According to DFT-PBEsol, neutral oxygen at an interstitial site in In6GaN7 (space group Imm2) (28-atom cell, from the pure elements) has an E_f of 0.4 eV.

At the hybrid DFT (HSE06) level, the (0001) surface of trigonal Na3InCl6 (space group P-31c) (18.5 Å film) shows a surface energy per unit area of 0.1 J m-2.

According to DFT (r2SCAN), VAu7Cu8 (space group C2/m) (far pair) has a minimum distance between the two vanadium atoms of 4.559 angstrom.

According to hybrid DFT (HSE06), a (10-10)-oriented Cu2Al surface (space group P-3m1) (14.2 Å film) (remark: doubtful: the cells may differ in a second way, such as a distortion that only some of them made, so their differences needn't come from the stated change) has a vacuum work function of 4.3 eV.

According to DFT-PBEsol, indium-site tin in a sheet of InS (1 in 18) has a substitution energy E_sub of 1.2 eV.

At the PBEsol+U level, a (100)-oriented KLiZnO2 surface (space group C2/m) (9.3 Å film) (remark: doubtful: it includes the strain energy of another functional's geometry) shows a surface energy per unit area of 0.6 J m-2.

At the DFT (r2SCAN) level, phosphorus-site silicon in alpha-SrGeP2O8 (1 in 8) shows a calculated widest band gap in the vicinity of the Fermi level of 4.885 eV and a calculated E_LUMO − E_HOMO of 0.254 eV.

Experimentally, undoped HgO (montroydite, Pnma) has a band gap of 1.9 eV. At the HSE06+D3(BJ) level, oxygen-site phosphorus in hexagonal HgO (1 in 12) shows a calculated widest band gap in the vicinity of the Fermi level of 1.150 eV, a calculated E_LUMO − E_HOMO of 1.150 eV, a M_tot per cell of 1 μ_B and a highest spin moment of any atom of 0.292 μ_B.

According to r2SCAN+rVV10, In6ReO12 (space group R-3) has a calculated widest band gap in the vicinity of the Fermi level of 2.029 eV and a calculated E_LUMO − E_HOMO of 0.203 eV.

According to DFT-PBEsol, gallium-site germanium in Y2IrGa3 (space group P63/mmc) (1 in 18) has an electronic density of states near the Fermi level (within about 0.4 eV) of 0.614 states/eV per atom.

According to hybrid DFT (HSE06), niobium-site platinum in C15 NbCr2 (space group Fd-3m) (1 in 8) has an electronic density of states near the Fermi level (within about 0.4 eV) of 0.571 states/eV per atom.

According to r2SCAN+D3(BJ)+SOC, Sc substituting for Mg (12-fold site) in MgB7 (space group Imma) (1 in 4) has a substitution energy E_sub of -0.6 eV.

According to r2SCAN+rVV10, ordered CuAlS0.5Se1.5 (space group C2) (remark: doubtful: it includes the strain energy of another functional's geometry) has a ΔH_f of -0.8 eV per atom.

At the DFT (r2SCAN) level, sulfur-site phosphorus (next to 1 Cu and 3 Rh) in Rh3Cu3S8 (space group R-3m) (12.5% P) shows an a-axis lattice constant of 6.945 angstrom, a c of 16.84 angstrom, an average nearest-neighbor distance at the 4-coordinate dopant site of 2.319 angstrom and a volumetric strain based on volume per atom of -0.173 %.

According to DFT-PBEsol, the (001) surface of Hf2Mo2C3 (space group C2/m) (5.2 Å film) has an electronic density of states near the Fermi level (within about 0.2 eV) of 0.695 states/eV per atom.

According to DFT-PBEsol, a neutral vacancy on the nickel sublattice (next to 8 Al and 6 Ni) in Ni3CuAl2 (space group P4/mmm) (24-atom cell, from the pure elements) has an E_f of 1.4 eV.

According to r2SCAN+D4, a (11-20)-oriented ordered In0.25Ga0.75P0.75As0.25 surface (space group R3m) (4.0 Å film) has an E_vac − E_VBM of 5.7 eV.

At the DFT-PBEsol level, antimony-site sulfur in LiMnSb (space group P4/nmm) (1 in 8) shows a substitution energy E_sub of -1.1 eV.

According to hybrid DFT (HSE06), a neutral vacancy on the germanium sublattice (next to 3 Ca and 6 Mg) in CaMgGe (space group P31m) (27-atom cell) has a calculated E_LUMO − E_HOMO of 0.000 eV.

According to hybrid DFT (HSE06), a (110)-oriented BeCdO2 surface (space group I-42d) (4.9 Å film) has a surface energy per unit area of 0.9 J m-2.

At the DFT-PBEsol level, PtNi5 (space group P4/mmm) shows a net spin moment of 0.6 μB per atom.

According to DFT (r2SCAN), cobalt-site nickel in Fe2CoPd9 (space group P4/mmm) (1 in 4) has a substitution energy E_sub of -0.1 eV.

At the PBEsol+DMFT level, oxygen-site carbon in Ni2SiO4 spinel (3.12% C) shows a largest long-lived d-shell local moment in the paramagnetic state of 1.877 μ_B and a largest instantaneous d-shell magnetic moment of 1.909 μ_B.

At the WC level, Pd2AuCu2 (space group C2/m) shows an electronic density of states near the Fermi level (within about 0.2 eV) of 0.339 states/eV per atom.